InAlAsSb (#25) (+1.2% (001) biaxial strain) was studied in DFT (PBE), where its lowest Γ-point phonon frequency excluding acoustic modes (imaginary reported as negative) equals 58.74 cm⁻¹. Within DFT (PBE), B1 hafnium mononitride (+2.25% biaxial strain parallel to (001), zero out-of-plane strain) is found to have a lowest Γ-point phonon frequency excluding acoustic modes (imaginary reported as negative) of 416.6 cm⁻¹. magnesium silicon nitride (#156) (lattice parameters set to MgGeN2 values) was studied in PET-MAD-S 1.6 (machine-learned potential), where its lowest Γ-point phonon frequency excluding acoustic modes (imaginary reported as negative) equals 233.0 cm⁻¹. Within PET-MAD-S 1.6 (machine-learned potential), In4PAs2Sb (#160) is found to have a lowest Γ-point phonon frequency excluding acoustic modes (imaginary reported as negative) of 33.50 cm⁻¹.